| formula | space group | method | volume [Å³/atom] |
|---|---|---|---|
| FeCo3 | Pm-3m | DFT (r2SCAN) | 11 |